Simulation summary

1. ordered Hf0.5Ti0.5C in No. 166, dilute limit of Bi doping: r2SCAN heat of solution of Bi 6.32 eV, heat of solution of Bi at saturation 6.32 eV, change of volume by one atom of Bi 23.3 Å³
2. ordered TiGe0.5Si0.5 in No. 11, dilute limit of Bi doping: r2SCAN heat of solution of Bi 2.53 eV, heat of solution of Bi at saturation 2.53 eV, change of volume by one atom of Bi 12.6 Å³
3. Co21Sn2B6 in No. 225, dilute limit of Bi doping: r2SCAN heat of solution of Bi 1.45 eV, heat of solution of Bi at saturation 1.45 eV, change of volume by one atom of Bi 3.5 Å³